r2SCAN meta-GGA predicts that GeAs2O7 (space group P-1) has a formation energy of -1.4 eV per atom.